{"formula": "ErIrP (110)", "sg": "I4_1md", "xc": "r²SCAN", "workfunction [eV]": 3.9}